{"formula": "COOH on acac-precovered Ru(10-15) (1.8 acac/nm²)", "case": "1.69 nm² cell, acac: acetylacetonate", "xc": "RPBE//rev-vdW-DF2", "remark": "the same calculation in rev-vdW-DF2 missed its lab check on clean surfaces", "formation energy (against H2O(g), CH4(g) and H2(g)) [eV]": 1.47}